Simulation summary

With HSE06, we obtain for LiSbBr4 (P2/m) a calculated band gap of 2.42 eV. With HSE06, we obtain for SiSe2 (I-42d) a calculated band gap of 3.40 eV. Measurements on SiSe2 (phase not stated) find a band gap of 2.4 eV. With r2SCAN, we obtain for YIn3N4 (P-3m1) a calculated band gap of 0.00 eV. With r2SCANh, we obtain for MgVO2 (C2/m) a calculated band gap of 3.13 eV. Calculations on YFe2B2 (I4/mmm) with PBEsol yield a calculated band gap of 0.00 eV. Calculations on Y2ZnNiSe5 (Pm) with r2SCAN+rVV10 yield a calculated band gap of 0.83 eV. With HSE06, we obtain for Zr3GeO8 (I-42m) a calculated band gap of 5.77 eV. Calculations on TaFe2As3 (Amm2) with r2SCAN+rVV10 yield a calculated band gap of 0.00 eV. With HSE06, we obtain for TlInO3 (R-3) a calculated band gap of 1.23 eV. Calculations on C14H6N6Se (P-1) with r2SCAN+D4 yield a calculated band gap of 0.72 eV. Calculations on Ba3RuO6 (P2_1/c) with HSE06 yield a calculated band gap of 1.36 eV. Calculations on AuGeNbO5 (R-3m) with r2SCAN yield a calculated band gap of 0.87 eV. Calculations on Hf2TiNbGa2 (P4_2/mmc) with r2SCAN yield a calculated band gap of 0.00 eV. With r2SCAN+rVV10, we obtain for Si3BN5 (R-3) a calculated band gap of 4.54 eV. With HSE06, we obtain for ClF·HF (P2_1) a calculated band gap of 4.62 eV. Calculations on WMn2 (P6_3/mmc) with r2SCAN yield a calculated band gap of 0.00 eV.